Computed values

PET-OMat-S (machine-learned potential) predicts that neutral H at an interstitial site (H_i) in Gd-Ag-Cu compound GdAgCu4 (F-43m) (24-atom cell, chemical potentials of the pure elements) has a defect formation energy of 0.08 eV. vdW-DF-cx predicts that a neutral In-on-Al antisite (site 1 of 2) in In4GaAl3Sb8 (Fmm2) (32-atom cell, from the pure elements) (remark: doubtful: it includes the strain energy of another functional's geometry) has a defect formation energy of 0.22 eV. r²SCAN gives Sc substituting for Hf in Ba2LaHfO6 (C2/m) (1 in 4) a DOS near EF (about ±0.4 eV) of 0.901 states/eV per atom. rev-vdW-DF2 predicts that Sn substituting for Si (6-fold site) in Ni3Si4 (R-3m) (1 in 16) has a DOS near EF (about ±0.4 eV) of 0.312 states/eV per atom. optPBE-vdW gives ZrW2MoN2 (zirconium tungsten molybdenum nitride) (P4mm) a DOS near EF (about ±0.2 eV) of 0.674 states/eV per atom. HISS predicts that the CaAg2SiSe4(100) surface (I222) (14.1 Å thick) has an ionization potential of 5.90 eV. SG4 gives a (100) slab of CaCu2O3 (calcium copper oxide) (Pmmn) (4.1 Å thick) an E_vac − E_CBM of 4.33 eV. GGA-PBEsol gives Sc4AgZn2Al (R-3m) (remark: without LO-TO splitting) a highest phonon wavenumber at q = 0 (without LO–TO splitting) of 296 1/cm. BEEF-vdW predicts that the Ti-Nb-Co compound TiNb3Co8 (P3m1) has a DOS near EF (about ±0.4 eV) of 1.536 states/eV per atom, a spin polarization P close to the Fermi level of -14.61 % and a largest on-site spin moment of 1.141 μ_B. rVV10 predicts that a two-dimensional crystal of ScOCl (Pmmn) (3-layer-thick film) (remark: doubtful: two programs disagree under rVV10) has a hole effective mass (harmonic mean over directions) of 0.716 m₀. AM05 gives Sr2Mg3CdSb2Bi2 (Cm) (remark: doubtful: it includes the strain energy of another functional's geometry) a ΔEf of -0.61 eV atom⁻¹. r²SCAN gives a neutral F vacancy defect (Vac_F) (3-fold site) in K3SiF7 (P4/mbm) (44-atom cell, chemical potentials of the pure elements) a defect formation energy of 6.56 eV. SevenNet-l3i5 (machine-learned potential) gives a neutral K interstitial in K2NaRhH6 (P-3m1) (30-atom cell, from the pure elements) a defect formation energy of 0.70 eV. LDA predicts that the KInSbH(11-20) surface (R3m) (9.1 Å thick) has an E_vac − E_CBM of 3.05 eV. PET-OMat-S (machine-learned potential) predicts that AgCu (R-3m) has a GH of 28.30 GPa, a Hill-averaged Young's modulus of 77.97 GPa, an elastic stiffness c11 of 160.4 GPa, an elastic stiffness c12 of 92.45 GPa, an elastic stiffness c13 of 71.91 GPa and an elastic stiffness c33 of 163.4 GPa. HSEsol predicts that Sc2InN3 (scandium indium nitride) (Cmcm) has a theoretical energy band gap of 1.67 eV.